- Cu3Au-type Pt3Pb: r2SCAN meta-GGA density of states within about 0.4 eV of the Fermi level 0.286 states/eV per atom